Computed values

Crystal; Space group; Theory; Result; observed
Zr2HCl2; C2/m; optB86b-vdW; net moment 0.00 μB/atom; -
Ba2SiP4; I-42d; HSE06 hybrid DFT; calculated band gap 1.53 eV; -
CrAgSe2; R3m; r2SCAN+rVV10, averaged at 300 K; mean hole mass 0.95 mₑ; -
CaMg2Ag4; I4/mmm; DFT (PBEsol); phonon-limited resistivity at 300 K 7.8 μΩ cm; -
SnAl2InLa2; Imm2; r2SCAN meta-GGA; "energy above competing phases 4 meV/atom; states at Fermi level 0.34 per eV per atom"; -
Rb5Bi4; C2/m; r2SCAN+rVV10, for the best-conducting or the mean polarisation; "photon energy at which transitions between bands give an ε2 of 1 for the best-conducting or the mean polarisation 0.31 eV; energy of the lowest plasmon for the best-conducting or the mean polarisation 0.82 eV"; -
Ni4CaBaP4; P4/mmm; r2SCAN meta-GGA; energy of formation -0.90 eV/atom; -
Na3AuSe2; R-3c; r2SCAN meta-GGA; electronic permittivity 4.47; -
GaAgSiTe4; I-4; r2SCAN meta-GGA; electronic permittivity by r2SCAN 9.67; -
Sn2LiNaSb2; P-3m1; r2SCAN meta-GGA; net moment 0.00 μB/atom; -
BaMg2PbSn; P4/nmm; r2SCAN meta-GGA; "phonon-limited resistivity at 300 K along the best direction 17.23 μΩ cm; ratio of the highest to the lowest resistivity by direction 34.17; phonon-limited resistivity at 77 K by Ziman's formula in r2SCAN 5.68 μΩ cm; rise of the phonon-limited resistivity with temperature at 300 K in r2SCAN 0.342 % per K; Drude lifetime of the electrons at 300 K in r2SCAN 10.2 fs; plasma energy in r2SCAN 4.35 eV"; -
TeSe2; C2; r2SCAN meta-GGA; volume 31.1 Å³/atom; -
Bi2RaLi2; P4/nmm; r2SCAN+rVV10; "least plasma energy over polarisations 0.81 eV; share of sunlight that a flat surface absorbs 50 %"; -
RhNiCa2N2; Pmmm; r2SCAN meta-GGA; "phonon-limited resistivity at 300 K along the best direction in r2SCAN 3.60 μΩ cm; ratio of the highest to the lowest resistivity by direction in r2SCAN 25.26; phonon-limited resistivity at 77 K by Ziman's formula in r2SCAN 0.95 μΩ cm; rise of the phonon-limited resistivity with temperature at 300 K 0.41 % per K; Drude lifetime of the electrons at 300 K in r2SCAN 29.4 fs; plasma energy in r2SCAN 4.99 eV"; -
Mg4Na3RbF12; R3; r2SCAN meta-GGA; static permittivity 9.9; -
clinocervantite (SbO2); -; r2SCAN+rVV10; static permittivity 19.5; SbO2 (cervantite, Pna21): static permittivity = 10.1 (at 1.75-2 MHz)